{"formula": "La₂Ni₃Pd₄", "sg": "Fmmm, #69", "case": "on the lattice of La2Pt3Pd4", "xc": "HSE06", "DOS within ~0.2 eV of EF [states/eV per atom]": 0.353}
{"formula": "Hf₃VS₂Se₆", "sg": "P3m1, #156", "xc": "rev-vdW-DF2", "formation energy from the elements [eV per atom]": -1.23}
{"formula": "S", "sg": "Pnnm, #58", "case": "+1.5% biaxial strain in the (001) plane", "xc": "rev-vdW-DF2", "harmonic average of the effective mass of holes over crystal directions [m₀]": 1.208, "E(ε) − E(0) [meV/atom]": 0.684, "average in-plane stress (σxx + σyy)/2 (tensile > 0) [GPa]": 0.352}
{"formula": "Ni₆CoSi₇", "sg": "P4/mmm, #123", "xc": "PBEsol", "V/N [Å^3/atom]": 10.9}
{"formula": "AgAlSiTe₂Se₂", "sg": "P1, #1", "xc": "HLE17", "harmonic average of the effective mass of holes over crystal directions [m₀]": 1.624}
{"formula": "W₃MoS₆Se₂", "sg": "P3m1, #156", "xc": "LDA", "computed band gap Eg [eV]": 0.38}
{"formula": "TiBr₂Cl", "sg": "Amm2, #38", "case": "+1% biaxial strain in the (100) plane", "xc": "r2SCAN+D3(BJ)", "E(ε) − E(0) [meV/atom]": 0.107, "average in-plane stress (σxx + σyy)/2 (tensile > 0) [GPa]": 0.269}
{"formula": "BaPb4S5", "sg": "Immm", "xc": "HSE06", "formation energy from the elements [eV per atom]": -0.89}